Simulation summary

In4NP2As in #6 | r2SCAN | mean distance from the In site to its first shell of neighbours: 2.442 Å